Zr₃Tc₂Al in P3̄m1 / DFT (r2SCAN) / ⟨γ⟩_Wulff 2.17 J m-2 / area fraction of the dominant facet family in the Wulff shape 25.5 % / flatness of the equilibrium crystal habit 1 / elongation of the equilibrium morphology 1.06 / sphericity of the equilibrium crystal shape 0.97 / E_form (5 nm NP) -0.190 eV per atom
hexagonal close-packed Lu / r2SCAN+rVV10 / ⟨γ⟩_Wulff 1.373 J m-2 / area fraction of the dominant facet family in the Wulff shape 37 % / flatness of the equilibrium crystal habit 1 / elongation of the equilibrium morphology 1.03 / sphericity of the equilibrium crystal shape 0.97 / E_form (5 nm NP) 0.307 eV per atom
TiRh₅ in P4/mmm / DFT (r2SCAN) / ⟨γ⟩_Wulff 2.449 J m-2 / flatness of the equilibrium crystal habit 1.05 / elongation of the equilibrium morphology 1 / sphericity of the equilibrium crystal shape 0.95 / E_form (5 nm NP) -0.176 eV per atom
Sr2AlGe3 in Pnma / DFT-PBEsol / ⟨γ⟩_Wulff 0.74 J m-2 / area fraction of the dominant facet family in the Wulff shape 28 % / flatness of the equilibrium crystal habit 1.154 / elongation of the equilibrium morphology 1.02 / sphericity of the equilibrium crystal shape 0.95 / E_form (5 nm NP) -0.385 eV per atom
CaRhO3 in Cmcm / DFT-PBEsol / ⟨γ⟩_Wulff 1.243 J m-2 / area fraction of the dominant facet family in the Wulff shape 46 % / flatness of the equilibrium crystal habit 1.11 / elongation of the equilibrium morphology 1.12 / E_form (5 nm NP) -1.671 eV per atom
chalcopyrite LiAlTe₂ / optB86b-vdW / ⟨γ⟩_Wulff 0.50 J m-2 / area fraction of the dominant facet family in the Wulff shape 40 % / flatness of the equilibrium crystal habit 1 / elongation of the equilibrium morphology 1.116 / sphericity of the equilibrium crystal shape 0.93 / E_form (5 nm NP) -0.586 eV per atom
V₁₀Ge₃Si₃ in Fmm2 / DFT (r2SCAN) / ⟨γ⟩_Wulff 2.28 J m-2 / area fraction of the dominant facet family in the Wulff shape 30 % / flatness of the equilibrium crystal habit 1.125 / elongation of the equilibrium morphology 1 / sphericity of the equilibrium crystal shape 0.97 / E_form (5 nm NP) -0.304 eV per atom
Cs₂WO₄ in Pnma / DFT (r2SCAN) / ⟨γ⟩_Wulff 0.23 J m-2 / area fraction of the dominant facet family in the Wulff shape 28 % / flatness of the equilibrium crystal habit 1.1 / elongation of the equilibrium morphology 1.057 / sphericity of the equilibrium crystal shape 0.95 / E_form (5 nm NP) -2.334 eV per atom
Ni₃B in Pnma / DFT-PBEsol / ⟨γ⟩_Wulff 2.677 J m-2 / area fraction of the dominant facet family in the Wulff shape 12 % / flatness of the equilibrium crystal habit 1.06 / elongation of the equilibrium morphology 1.02 / sphericity of the equilibrium crystal shape 0.97 / E_form (5 nm NP) -0.114 eV per atom
rock-salt ScSe in Fm3̄m / DFT (r2SCAN) / ⟨γ⟩_Wulff 0.443 J m-2 / area fraction of the dominant facet family in the Wulff shape 100 % / flatness of the equilibrium crystal habit 1 / elongation of the equilibrium morphology 1 / E_form (5 nm NP) -1.718 eV per atom
ZrTi₄N₆ in C2/m / DFT (r2SCAN) / ⟨γ⟩_Wulff 1.221 J m-2 / area fraction of the dominant facet family in the Wulff shape 61 % / flatness of the equilibrium crystal habit 1.2 / elongation of the equilibrium morphology 1.02 / sphericity of the equilibrium crystal shape 0.81 / E_form (5 nm NP) -1.626 eV per atom
BaZn₂O₃ in Immm / DFT-PBEsol / ⟨γ⟩_Wulff 0.83 J m-2 / area fraction of the dominant facet family in the Wulff shape 28 % / flatness of the equilibrium crystal habit 1.23 / elongation of the equilibrium morphology 1.06 / sphericity of the equilibrium crystal shape 0.949 / E_form (5 nm NP) -1.786 eV per atom